DFT results

## Ti replacing Si at the (131) twin boundary of C54-type TiSi2, solute density 2.74 per nm², axis labels chosen so that a < b < c
r2SCAN + Landauer transport results
remark: this method missed its lab check on pure metals' clean boundaries; may not be converged
added area-specific resistance vs. the undoped boundary: 0.83 fΩ m²
area-specific resistance: 2.77 fΩ m²
⟨R⟩, average electron reflection probability: 63.3 %
ballistic Landauer conductance per unit area: 0.2288 ×10¹⁵ S/m²

## phosphorus replacing aluminum at a Σ5 (310)[001] symmetrical tilt boundary in CsCl-structured NiAl, number of solute atoms per unit GB area = 1.29 nm⁻²
r2SCAN + Landauer transport results
remark: this method missed its lab check on pure metals' clean boundaries; may not be converged
added area-specific resistance vs. the undoped boundary: 0.136 fΩ m²
area-specific resistance: 0.711 fΩ m²
⟨R⟩, average electron reflection probability: 41.6 %
ballistic Landauer conductance per unit area: 0.5849 ×10¹⁵ S/m²

## bcc-Mo Σ19 (116)[1-10] symmetric tilt grain boundary containing Ru, taking the place of molybdenum atoms, 1.63 solute atoms per square nanometre
LAK + Landauer transport results
remark: the same calculation in r2SCAN missed its lab check on pure metals' clean boundaries; may not be converged
added area-specific resistance vs. the undoped boundary: -0.016 fΩ m²
area-specific resistance: 0.881 fΩ m²
⟨R⟩, average electron reflection probability: 51.2 %
ballistic Landauer conductance per unit area: 0.5810 ×10¹⁵ S/m²

## interstitial C at the Σ11 (113)[1-10] symmetric tilt grain boundary in L12 Al3Sc, number of solute atoms per unit GB area = 0.9 nm⁻²
PBEsol + Landauer transport results
remark: the same calculation in r2SCAN missed its lab check on pure metals' clean boundaries; may not be converged
added area-specific resistance vs. the undoped boundary: 0.070 fΩ m²
area-specific resistance: 1.79 fΩ m²
⟨R⟩, average electron reflection probability: 50.7 %
ballistic Landauer conductance per unit area: 0.2834 ×10¹⁵ S/m²